Task: estimate the rev-vdW-DF2 result for BH2OC(CH3)(CHC(CH3)(O))(a) → BHOC(CH3)(CHC(CH3)(O))(a) + H(a) on rhodium(100).
Answer: boron-hydrogen distance in the activated complex (bond being broken) 1.64 Å, magnitude of the TS imaginary frequency with the slab atoms held fixed 219 cm-1, net QTAIM charge on the adsorbate in the transition state -0.57 e and zero-point energy correction to the forward activation energy -0.14 eV